When a film of NdBO3(011) on SnO2(101) is calculated with r²SCAN+rVV10 with HSE06 band edges (remark: 4f levels left out), the valence band offset Ev(NdBO3) − Ev(SnO2) is 0.333 eV and the conduction band offset Ec(NdBO3) − Ec(SnO2) is 3.90 eV.
When a film of CdSnP2(110) on CuBS2(110) is calculated with r²SCAN+rVV10 with HSE06 band edges, the valence band offset Ev(CdSnP2) − Ev(CuBS2) is 0.444 eV and the conduction band offset Ec(CdSnP2) − Ec(CuBS2) is -1.09 eV.
We ran r²SCAN+rVV10 with HSE06 band edges on a film of GaS(0001) on MoSe2(0001) and found that its valence band offset Ev(GaS) − Ev(MoSe2) is -0.757 eV and its conduction band offset Ec(GaS) − Ec(MoSe2) is 0.119 eV.
We ran r²SCAN+rVV10 with HSE06 band edges on a film of Bi2GeTe4(0001) on BP(110) and found that its valence band offset Ev(Bi2GeTe4) − Ev(BP) is 0.364 eV and its conduction band offset Ec(Bi2GeTe4) − Ec(BP) is -1.24 eV.
We ran r²SCAN+rVV10 with HSE06 band edges on a film of Ba3P4(010) on Ge(110) and found that its valence band offset Ev(Ba3P4) − Ev(Ge) is -0.385 eV and its conduction band offset Ec(Ba3P4) − Ec(Ge) is 0.0143 eV.
We ran r²SCAN+rVV10 with HSE06 band edges on a film of Ga2AsP(100) [zincblende (110)] on InGaP2(100) [zincblende (110)] and found that its valence band offset Ev(Ga2AsP) − Ev(InGaP2) is 0.187 eV and its conduction band offset Ec(Ga2AsP) − Ec(InGaP2) is 0.166 eV.
We ran r²SCAN+rVV10 with HSE06 band edges on a film of RbHoS2(10-14) on hexagonal CdS(11-20), lattice match 4 (remark: 4f levels left out) and found that its valence band offset Ev(RbHoS2) − Ev(CdS) is 0.526 eV and its conduction band offset Ec(RbHoS2) − Ec(CdS) is 1.49 eV.
When a film of LaOF(100) on CaPtO3(110) is calculated with r²SCAN+rVV10 with HSE06 band edges, the valence band offset Ev(LaOF) − Ev(CaPtO3) is -1.17 eV and the conduction band offset Ec(LaOF) − Ec(CaPtO3) is 2.11 eV.
We ran r²SCAN+rVV10 with HSE06 band edges on a film of As2Se3(010) on GaSb(110) and found that its valence band offset Ev(As2Se3) − Ev(GaSb) is -1.12 eV and its conduction band offset Ec(As2Se3) − Ec(GaSb) is 0.233 eV.
We ran r²SCAN+rVV10 with HSE06 band edges on a film of monoclinic HfZrO4(102) [ferroelectric hafnia (210)] on CuAlS2(101) and found that its valence band offset Ev(HfZrO4) − Ev(CuAlS2) is -3.37 eV and its conduction band offset Ec(HfZrO4) − Ec(CuAlS2) is -0.789 eV.
When Immm K2PtS2(011) on I4/mcm TlSe(110) is calculated with r²SCAN+rVV10 with HSE06 band edges, the valence band offset Ev(K2PtS2) − Ev(TlSe) is -0.0972 eV and the conduction band offset Ec(K2PtS2) − Ec(TlSe) is 1.78 eV.
We ran r²SCAN+rVV10 with HSE06 band edges on a film of Ba2ZnN2(110) on trigonal SiO2(10-10) and found that its valence band offset Ev(Ba2ZnN2) − Ev(SiO2) is 3.44 eV and its conduction band offset Ec(Ba2ZnN2) − Ec(SiO2) is -3.24 eV.
We ran r²SCAN+rVV10 with HSE06 band edges on a film of SnO2(101) on PbO(100) and found that its valence band offset Ev(SnO2) − Ev(PbO) is -2.53 eV and its conduction band offset Ec(SnO2) − Ec(PbO) is -2.58 eV.
When a film of Ba2ZnN2(001) on WSe2(0001), lattice match 2 is calculated with r²SCAN+rVV10 with HSE06 band edges, the valence band offset Ev(Ba2ZnN2) − Ev(WSe2) is 0.720 eV and the conduction band offset Ec(Ba2ZnN2) − Ec(WSe2) is 0.488 eV.
We ran r²SCAN+rVV10 with HSE06 band edges on a film of cubic CdSe(110) on Rb2S3(100) and found that its valence band offset Ev(CdSe) − Ev(Rb2S3) is -0.317 eV and its conduction band offset Ec(CdSe) − Ec(Rb2S3) is -1.32 eV.
When Pmc21 InGaN2(100) [wurtzite (11-20)] on Pn-3m Cu2O(111) is calculated with r²SCAN+rVV10 with HSE06 band edges, the valence band offset Ev(InGaN2) − Ev(Cu2O) is -0.474 eV and the conduction band offset Ec(InGaN2) − Ec(Cu2O) is -0.832 eV.
When a film of SrHCl(001) on Na3P(0001) is calculated with r²SCAN+rVV10 with HSE06 band edges, the valence band offset Ev(SrHCl) − Ev(Na3P) is -3.36 eV and the conduction band offset Ec(SrHCl) − Ec(Na3P) is 0.520 eV.
When P21/m HfSe3(001) on C2/c VS4(010) is calculated with r²SCAN+rVV10 with HSE06 band edges, the valence band offset Ev(HfSe3) − Ev(VS4) is -0.0456 eV and the conduction band offset Ec(HfSe3) − Ec(VS4) is -0.778 eV.
We ran r²SCAN+rVV10 with HSE06 band edges on a film of K2S(111) on Si(100), lattice match 2 and found that its valence band offset Ev(K2S) − Ev(Si) is -1.96 eV and its conduction band offset Ec(K2S) − Ec(Si) is 0.276 eV.
When F-43m ZnTe(110) on P63/mmc BN(0001), fit 2 is calculated with r²SCAN+rVV10 with HSE06 band edges, the valence band offset Ev(ZnTe) − Ev(BN) is 1.43 eV and the conduction band offset Ec(ZnTe) − Ec(BN) is -2.05 eV.
We ran r²SCAN+rVV10 with HSE06 band edges on a film of Ho2O2Se(0001) on Ca4As2O(001) (remark: 4f levels left out) and found that its valence band offset Ev(Ho2O2Se) − Ev(Ca4As2O) is -0.904 eV and its conduction band offset Ec(Ho2O2Se) − Ec(Ca4As2O) is 0.199 eV.
We ran r²SCAN+rVV10 with HSE06 band edges on a film of tetragonal BaTiO3(110) on cubic GaN(110) and found that its valence band offset Ev(BaTiO3) − Ev(GaN) is -1.75 eV and its conduction band offset Ec(BaTiO3) − Ec(GaN) is -1.46 eV.
When Pbam Ca2SnO4(101) on Fm-3m Rb2O(110) is calculated with r²SCAN+rVV10 with HSE06 band edges, the valence band offset Ev(Ca2SnO4) − Ev(Rb2O) is -2.09 eV and the conduction band offset Ec(Ca2SnO4) − Ec(Rb2O) is -0.366 eV.
We ran r²SCAN+rVV10 with HSE06 band edges on a film of La2GeI2(0001) on As2Te3(001) and found that its valence band offset Ev(La2GeI2) − Ev(As2Te3) is -0.251 eV and its conduction band offset Ec(La2GeI2) − Ec(As2Te3) is -0.280 eV.